Calculated properties

Compound; Symmetry; Theory; Result
MoTl3F7; No. 8; r²SCAN+U; "F 2p PDOS per atom integrated over occupied states 5.6; occupied F 2p band center relative to the valence band maximum -4.08 eV"
PtPdNb6; No. 200; r2SCAN; "Nb 4d PDOS per atom integrated over occupied states 4.2; occupied Nb 4d band center relative to the Fermi level -2.27 eV; Pd 4d PDOS per atom integrated over occupied states 9.0; occupied Pd 4d band center relative to the Fermi level -3.99 eV; Pt 5d PDOS per atom integrated over occupied states 8.7; occupied Pt 5d band center relative to the Fermi level -4.45 eV"